Computed values

At the a learned potential (on structures that it relaxed and DFT didn't) level, trigonal Zr11Lu2C12 (space group P-3) (ion: H, by: interstitial, directions: 1) shows a hydrogen interstitial migration energy along the most favorable pathway (machine-learning potential) of 2.39 eV.